r²SCAN-D4/SMD//B3LYP-D4 gives the aqueous cleavage of the Si-H bond of Si(SiH3)(NH2)(OH)-H (a cluster model of silicon with nitrogen) by OH⁻ (3 further explicit waters, etchant at 1 mol/L, associative path) (remark: this method missed its lab check) a maximum Gibbs energy rise from the reactants or any minimum to a later transition state at 25 °C of 47.7 kJ/mol and a log10 of the per-bond transition state theory rate in s⁻¹ at 25 °C in 1 M etchant of 4.4. LC-ωPBE-D3(BJ)/SMD//B3LYP-D4 gives the aqueous oxidation of the Si-Si bond of SiH2(OH)-SiH2BH3⁻ (a cluster model of boron-doped silicon) by H2O2 (with 3 more explicit water molecules and 1 mol dm⁻³ etchant, oxidation in more than one step, not the most favourable route found) (remark: this method missed its lab check) a maximum Gibbs energy rise from the reactants or any minimum to a later transition state at 25 °C of 146.0 kJ/mol. ωB97M-V/SMD//B3LYP-D4 predicts that the aqueous cleavage of the Si-N bond of SiH(OH)2-NHSiH3 (a cluster model of silicon nitride) by water (3 further explicit waters, in pure water, direct path with no adduct) (remark: this method missed its lab check; ωB97M-V's Si-N barriers are far below those from measured etch rates) has a maximum Gibbs energy rise from the reactants or any minimum to a later transition state at 25 °C of 82.6 kJ/mol and a log10 k (Eyring, per bond, k in s⁻¹, 25 °C, pure water) of -1.7. PBE0-D3(BJ)/SMD//B3LYP-D4 predicts that the aqueous cleavage of the Si-O bond of Si(OSi(OH)3)F2-OSi(OH)3 (a cluster model of SiO2) by HF with H3O⁺ (3 additional explicit water molecules, 1 M preassociated etchant, alternative associative pathway, not the lowest path found) (remark: this method missed its lab check) has a maximum Gibbs energy rise from the reactants or any minimum to a later transition state at 25 °C of 47.6 kJ/mol. r²SCAN-D4/SMD//B3LYP-D4 predicts that the wet-etch step in which H3PO4 in water breaks the Si-N bond of the SiCN cluster model Si(OH)3-N(CH3)2 (3 extra explicit H2O, [etchant] = 1 M, associative pathway) (remark: this method missed its lab check; ωB97M-V's Si-N barriers are far below those from measured etch rates) has a maximum Gibbs energy rise from the reactants or any minimum to a later transition state at 25 °C of 27.4 kJ/mol and a log10 of the per-bond transition state theory rate in s⁻¹ at 25 °C in 1 M etchant of 8.0. ωB97M-V/SMD//B3LYP-D4 predicts that ethylenediamine-assisted hydrolysis of the Si–O bond in Si(OSiH3)2(OH)-OSiH3 (SiO2 cluster model) in aqueous solution (with 3 extra explicit water molecules and 1 M etchant, via an associative route other than the lowest route identified) (remark: this method missed its lab check) has a maximum Gibbs energy rise from the reactants or any minimum to a later transition state at 25 °C of 56.2 kJ/mol. ωB97M-V/C-PCM//B3LYP-D4 gives H2O2-driven Si–Ge bond oxidation involving H3O⁺ in aqueous medium for a cluster mimicking SiGe (SiH2(GeH3)-GeH3) (concerted oxidation pathway, 3 extra explicit waters, 1 mol L⁻¹ pre-associated etchant) (remark: this method missed its lab check; ωB97M-V's barriers for Ge and SiGe are far above those from measured etch rates) a maximum Gibbs energy rise from the reactants or any minimum to a later transition state at 25 °C of 137.3 kJ/mol and a lg(k/s⁻¹) per bond from Eyring theory at 25 °C and c(preassociated etchant) = 1 mol/L of -11.3. PBE0-D3(BJ)/SMD//B3LYP-D4 gives NH3-promoted Si–N hydrolysis of the silicon nitride model cluster Si(NHSiH3)3-NH2 in water (3 extra explicit H2O, [etchant] = 1 M, associative pathway) (remark: this method missed its lab check; ωB97M-V's Si-N barriers are far below those from measured etch rates) a maximum Gibbs energy rise from the reactants or any minimum to a later transition state at 25 °C of 61.3 kJ/mol and a log10 of the per-bond transition state theory rate in s⁻¹ at 25 °C in 1 M etchant of 2.1.